DFT results

Sc2Ge3S3Te3 (R3m) | HSE06 hybrid DFT | density of states within about 0.4 eV of the Fermi energy: 0.167 states/eV per atom